{"compound": "amorphous HfO2 with 6.7 OH/nm²", "system": "reaction O-H* + ZrCl4 → O-ZrCl3* + HCl at a full inhibitor layer of aniline (bound by aniline + OH* → C6H6N* + H2O; 4.2 per nm²), less one molecule per cell,, 1.19 nm² slab cell, gas phase at 10 Pa", "method": "transition-state theory on optB88-vdW//r2SCAN+rVV10", "remark": "not checked against measurements; one patch of a glass that a learned potential made; with estimated vibrations", "log10 of the net rate per site in s⁻¹, ignoring competing reactions (150 °C)": -0.4, "log10 of the net rate per site in s⁻¹, ignoring competing reactions (250 °C)": 2.2, "log10 of the net rate per site in s⁻¹, ignoring competing reactions (350 °C)": 3.1}
{"compound": "bare TiN(100)", "system": "reaction Mo(CO)6 → Mo(CO)5* + CO* at a full inhibitor layer of acetic acid (bound by AcOH → C2H3O2* + ½ H2; 5.6 per nm²), 1.78 nm² cell, gas at 10 Pa", "method": "transition-state theory on r2SCAN+rVV10", "remark": "not checked against measurements; a by-product's leaving isn't counted; the product can fall back, so it assumes a further step that takes 1 s; with estimated vibrations", "log10 of the net rate per site in s⁻¹, ignoring competing reactions (150 °C)": -27.1, "log10 of the net rate per site in s⁻¹, ignoring competing reactions (250 °C)": -24.9, "log10 of the net rate per site in s⁻¹, ignoring competing reactions (350 °C)": -23.4}
{"compound": "bare Ru(0001)", "system": "HfCl4 adsorbed on a full inhibitor layer of CF3C2H4SH (bound by CF3C2H4SH → C3H4SF3* + ½ H2; 5.7 per nm²), less one molecule per cell,, 1.57 nm² cell", "method": "transition-state theory on optB88-vdW//r2SCAN+rVV10", "remark": "not checked against measurements; the reference layer relaxed to a lower form; with estimated vibrations", "log10 of the rate constant of molecular desorption in s⁻¹ (150 °C)": 12.0, "log10 of the rate constant of molecular desorption in s⁻¹ (250 °C)": 12.9}
{"compound": "clean W(110) surface", "system": "reaction C5H15N2Si* → CH3* + C4H12N2Si* at a full inhibitor layer of tris(dimethylamino)(methyl)silane (bound by SiMe(NMe2)3 → SiC5H15N2* + C2H6N*; 1.3 per nm²), simulation cell cross-section 1.48 nm²", "method": "RPBE//r2SCAN+rVV10", "remark": "r2SCAN+rVV10 missed its lab check on layers' densities and losses; the products may lie far above their lowest places", "reaction energy (to the adsorbed products) [eV]": 0.82}
{"compound": "OH-terminated a-MoO3 (4.1 OH/nm²) as a model for molybdenum native oxide", "system": "reaction Ru(tmm)(CO)3 → Ru(tmm)(CO)2* + CO (Ru(tmm)(CO)3 = tricarbonyl(trimethylenemethane)ruthenium) at a full inhibitor layer of butylphosphonic acid (bound by BuPO3H2 + OH* → PC4H10O3* + H2O; 3.4 per nm²), simulation cell cross-section 1.46 nm²", "method": "HSE06-D3(BJ)//r2SCAN+rVV10", "remark": "not checked against measurements; a structure isn't fully relaxed; one patch of a glass that a learned potential made", "reaction energy (from the separated reactants to the separated products) [eV]": 1.32}
{"compound": "methylated amorphous SiO2 (a model of SiOCH), with 2.8 Si-CH3 and 1.4 OH per nm²", "system": "reaction O-H* + Ru(EtCp)2 → O-Ru(EtCp)* + EtCpH (Ru(EtCp)2 = bis(ethylcyclopentadienyl)ruthenium) at a full inhibitor layer of (3-aminopropyl)triethoxysilane (bound by APTES + H* → SiC7H18NO2* + C2H6O; 0.7 per nm²), 1.45 nm² cell", "method": "r2SCAN+rVV10", "remark": "one patch of a glass that a learned potential made; the slab may have a lower form", "reacting H-C distance at the transition state [Å]": 1.34, "reacting Ru-O distance at the transition state [Å]": 2.15, "reacting O-H distance at the transition state [Å]": 1.27, "reacting Ru-C distance at the transition state (shortest of 5) [Å]": 2.28, "reacting Ru-C distance at the transition state (longest of 5) [Å]": 3.10}
{"compound": "β-Si3N4(0001) with 6.0 OH and 6.0 NH per nm², carrying the product of O-H* + Mo(C6H6)2 → O-Mo(C6H6)(C6H6·H)*", "system": "reaction Mo(C6H6)(C6H6·H)* + H2 → Mo(C6H6·H)(H2)* + C6H6 (with the co-reactant's H-H bond parted), 1.50 nm² slab cell, gas phase at 10 Pa", "method": "transition-state theory on r2SCAN+rVV10", "remark": "not checked against measurements; a lower path may exist; a structure isn't fully relaxed; its electronic state is in doubt; the saddle may be that of another motion; the slab has a lower form", "log10 of the net rate per site in s⁻¹, ignoring competing reactions (150 °C)": -6.0, "log10 of the net rate per site in s⁻¹, ignoring competing reactions (250 °C)": -4.0, "log10 of the net rate per site in s⁻¹, ignoring competing reactions (350 °C)": -2.7, "log10 of the net rate per site in s⁻¹, ignoring competing reactions (450 °C)": -1.7}
{"compound": "distorted cubic TaN(100), bare", "system": "reaction RuCpEt(CO)2 → C9H9O2Ru* + H* (by C-H scission, with the H going to the surface's N; RuCpEt(CO)2 = dicarbonyl(cyclopentadienyl)(ethyl)ruthenium), 1.54 nm² slab cell, gas phase at 10 Pa", "method": "transition-state theory on r2SCAN+rVV10", "remark": "this method missed its lab check on sticking probabilities; a structure isn't fully relaxed; the ideal slab's distortion is peculiar to this cell; the product can fall back, so it assumes a further step that takes 1 s; with estimated vibrations", "log10 of the net rate per site in s⁻¹, ignoring competing reactions (150 °C)": -6.6, "log10 of the net rate per site in s⁻¹, ignoring competing reactions (250 °C)": -5.3, "log10 of the net rate per site in s⁻¹, ignoring competing reactions (350 °C)": -4.5, "log10 of the net rate per site in s⁻¹, ignoring competing reactions (450 °C)": -3.8}
{"compound": "Ge(100)-(2×1), with one H on each dimer atom", "system": "tetrakis(dimethylamido)hafnium adsorbed, 1.28 nm² cell", "method": "transition-state theory on ωB97M-V//r2SCAN+rVV10", "remark": "not checked against measurements", "log10 of the rate constant of molecular desorption in s⁻¹ (150 °C)": 10.5, "log10 of the rate constant of molecular desorption in s⁻¹ (250 °C)": 12.2}
{"compound": "bare Mo(110)", "system": "reaction Ru(acac)2(CO)2 → Ru(acac)(CO)2* + acac* (Ru(acac)2(CO)2 = bis(acetylacetonato)dicarbonylruthenium), 1.54 nm² cell", "method": "r2SCAN+rVV10", "remark": "this method missed its lab check on barriers; a higher saddle may lie on the way; a lower path may exist; a structure isn't fully relaxed; an unconfirmed saddle; the saddle may be that of another motion", "transition-state energy (relative to the separated reactants) [eV]": -5.51, "largest barrier from a minimum on the path itself [eV]": 0.52}
{"compound": "bare Cu(111)", "system": "reaction [C4H9S]* + AlH3(NMe3) → H* + [C4H9S]AlH2(NMe3) (AlH3(NMe3) = trihydrido(trimethylamine)aluminium) at a full inhibitor layer of butanethiol (bound by BuSH → C4H9S* + ½ H2; 6.1 per nm²), less one molecule per cell,, 1.48 nm² cell, gas at 10 Pa", "method": "transition-state theory on rev-vdW-DF2//r2SCAN+rVV10", "remark": "not checked against measurements; from a constrained structure, not a true saddle; the top may be a constrained point on the way into the layer; with estimated vibrations", "log10 of the net rate per site in s⁻¹, ignoring competing reactions (150 °C)": -2.8, "log10 of the net rate per site in s⁻¹, ignoring competing reactions (250 °C)": -2.3, "log10 of the net rate per site in s⁻¹, ignoring competing reactions (350 °C)": -2.0}
{"compound": "Si(110), with one H on each top Si atom", "system": "reaction Si3H8 → SiH2(SiH3)* + SiH3* (opening one of the surface's Si-Si bonds), 1.25 nm² cell", "method": "optB88-vdW//r2SCAN+rVV10", "remark": "r2SCAN+rVV10 missed its lab check on barriers", "activation barrier (from the adsorbed state) [eV]": 2.97, "transition-state energy (relative to the separated reactants) [eV]": 2.48}